We ran DFT-HSE06 on a (0 0 1) slab of MoTbO₄F [P2₁/c, #14] (O termination above F (out of OF), O (out of OF) and Mo, from the bulk band edges) (remark: 4f levels left out) and found that its electron affinity is 4.57 eV. When the As_Si–V_C complex in 4H-SiC is calculated with DFT-HSE06, the binding energy (positive if they attract) (Fermi level at the valence band's top) is -0.23 eV, the binding energy (positive if they attract) (Fermi level at mid-gap) is 1.32 eV, the binding energy (positive if they attract) (Fermi level at the conduction band's bottom) is 2.61 eV and the binding energy (positive if they attract) (between neutral defects) is 2.69 eV. We ran DFT-HSE06 on diffusion of interstitial nitrogen in HfO₂ [Pca2₁, #29] (polar orthorhombic, -3 charge state) (remark: r2SCAN's barrier changed by -0.35 eV from the smaller supercell to the larger, so it may not be converged in the cell's size) and found that its migration barrier (along [0 0 1]) is 1.34 eV. We ran DD-RSH-CAM on interstitial H in RbZr2(PO4)3 [R-3c] and found that its transition level above valence band (+1/-1) is 6.28 eV and its transition level below conduction band (+1/-1) is 2.67 eV.